W2Ni5Pt (Fmmm), close pair / DFT (r2SCAN) / d_min(Pt–Pt): 2.493 Å
PtAu₅Sn₆Sb₆ (P1, no. 1), pair in the middle configuration / DFT (r2SCAN) / d_min(Pt–Pt): 4.762 Å